Task: estimate the DFT-LDA result for BaP2O4H4 (Ccce).
Answer: calculated E$_g$^dir 4.838 eV

Q: What does HSE give for monoclinic tritin tetroxide (P2$_1$/c, no. 14)?
A: The calculated E$_g$^dir is 2.778 eV.

Q: What does HSE give for hexagonal MoWZn$_2$N$_4$ (P$\bar{6}$m2, no. 187)?
A: The calculated E$_g$^dir is 2.310 eV.

Task: estimate the HSE result for hexagonal CuLu$_3$GeS$_7$ (P6$_3$, no. 173) (pressure: 7.5 GPa).
Answer: calculated E$_g$^dir 2.796 eV

Task: estimate the r2SCAN+D3(BJ) result for triclinic C$_{10}$H$_8$Cl$_2$F$_2$N$_2$Pt (P$\bar{1}$, no. 2) (pressure: 1.5 GPa).
Answer: calculated E$_g$^dir 2.590 eV

Task: estimate the HSE12s result for cubic silver orthovanadate (P$\bar{4}$3m, no. 215) (constrained to the Ag$_3$PO$_4$ lattice).
Answer: calculated E$_g$^dir 2.906 eV

Task: estimate the vdW-DF3-opt1 result for orthorhombic VCs$_3$O$_2$S$_2$ (Imm2, no. 44).
Answer: calculated E$_g$^dir 2.316 eV

Q: What does HSE06@PBE give for hexagonal silicon pyrophosphate (P6$_3$/m, no. 176) (+2% biaxial strain parallel to (0001))?
A: The calculated E$_g$^dir is 7.950 eV.

Task: estimate the evGW0@r2SCAN result for tetragonal AuK$_5$O$_2$Se (P4/mmm, no. 123).
Answer: calculated E$_g$^dir 3.177 eV

Task: estimate the CAM-B3LYP result for tetragonal Sr$_4$OSe$_3$ (P4/mmm, no. 123).
Answer: calculated E$_g$^dir 5.493 eV

Q: What does HSE06+D3 give for monoclinic CCl$_3$F$_3$Pb (C2/m, no. 12)?
A: The calculated E$_g$^dir is 3.928 eV.

Task: estimate the HSE06+D3 result for trigonal ytterbium(II) bromide (P$\bar{3}$m1, no. 164) (remark: doubtful: two programs disagree under rVV10; 4f levels left out).
Answer: calculated E$_g$^dir 5.787 eV and hole conductivity effective mass (directional harmonic mean) 1.125 m_0

Q: What does HSE give for monoclinic Al$_2$InBN$_4$ (P2/m, no. 10)?
A: The calculated E$_g$^dir is 2.605 eV.

Q: What does r²SCAN give for rhombohedral Sc$_4$GaN$_5$ (R$\bar{3}$m, no. 166)?
A: The calculated E$_g$^dir is 1.735 eV.

Task: estimate the HSEsol result for SnPtO4 (Cmmm) (+0.75% biaxial strain in the (100) plane).
Answer: calculated E$_g$^dir 1.520 eV, elastic strain energy 2.550 meV per atom and average of the two in-plane principal stresses (tension taken as positive) 4.785 GPa

Q: What does HSE give for CdZn2HgTe4 (I-4)?
A: The calculated E$_g$^dir is 1.330 eV and the hole conductivity effective mass (directional harmonic mean) is 0.189 m_0.

Q: What does HSE give for orthorhombic AgRb$_3$H$_4$ (Imm2, no. 44)?
A: The calculated E$_g$^dir is 3.080 eV.

Q: What does HSE give for KHF2 (C2/m) (on the lattice of TlHF2)?
A: The calculated E$_g$^dir is 8.165 eV.

Task: estimate the GW (G0W0 from r2SCAN) result for tetragonal TiZrSr$_2$O$_6$ (P4/mmm, no. 123) (constrained to the Ca$_2$ZrTiO$_6$ lattice).
Answer: calculated E$_g$^dir 4.065 eV

Q: What does HSE give for triclinic SnCd$_2$Pb$_2$Se$_5$ (P$\bar{1}$, no. 2) (pressure: 4 GPa)?
A: The calculated E$_g$^dir is 1.323 eV.

Task: estimate the HSE06+D3 result for triclinic C$_3$H$_5$NS$_2$ (P$\bar{1}$, no. 2) (pressure: 3 GPa).
Answer: calculated E$_g$^dir 3.613 eV and hole conductivity effective mass (directional harmonic mean) 0.999 m_0

Task: estimate the B3LYP result for tetragonal Hg$_4$ZnSe$_2$Te$_3$ (I$\bar{4}$m2, no. 119).
Answer: calculated E$_g$^dir 0.275 eV

Task: estimate the GW (G0W0 from r2SCAN) result for tetragonal Cd$_5$OTe$_4$ (I$\bar{4}$m2, no. 119) (uniaxial strain ∥ [001]: -1.2%).
Answer: calculated E$_g$^dir 1.341 eV

Q: What does r2SCAN+D3(BJ) give for cubic Zn$_4$STe$_3$ (P$\bar{4}$3m, no. 215)?
A: The calculated E$_g$^dir is 1.641 eV.

Q: What does HSE give for alpha-lithium nitride?
A: The calculated E$_g$^dir is 2.226 eV.

Q: What does HISS+SOC give for monoclinic C$_{13}$H$_9$BrN$_2$O$_2$Te (P2$_1$/c, no. 14)?
A: The calculated E$_g$^dir is 2.328 eV.

Task: estimate the HSEsol result for TlAlPo2 (I4/mcm) (+4.5% biaxial strain in the (001) plane).
Answer: calculated E$_g$^dir 0.529 eV and optical transition energy (median) 3.378 eV

Q: What does HSE06+D3(BJ) give for Al4Te2SeS (R3m)?
A: The calculated E$_g$^dir is 2.181 eV, the hole conductivity effective mass (directional harmonic mean) is 0.380 m_0, the Hill-averaged shear modulus G$_H$ is 22.13 GPa, the Hill Young's modulus E$_H$ is 54.78 GPa, the C$_{11}$ is 95.21 GPa and the C$_{12}$ is 24.95 GPa.

Q: What does DD-RSH-CAM give for trigonal InHgTeI (P3m1, no. 156) (+1.6% biaxial strain parallel to (0001))?
A: The calculated E$_g$^dir is 1.398 eV.

Q: What does HSE give for tetragonal iron trigallide (P4$_2$/mnm, no. 136) (uniaxial strain ∥ [100]: +1.5%)?
A: The calculated E$_g$^dir is 1.536 eV, the elastic strain energy is 1.720 meV per atom and the σ$_{uniaxial}$ (tensile > 0) is 2.733 GPa.

Task: estimate the rVV10 result for cubic carbon diselenide (Pa$\bar{3}$, no. 205).
Answer: calculated E$_g$^dir 2.227 eV

Task: estimate the GW (G0W0 from HSE06) result for rhombohedral potassium azide (R$\bar{3}$m, no. 166).
Answer: calculated E$_g$^dir 7.704 eV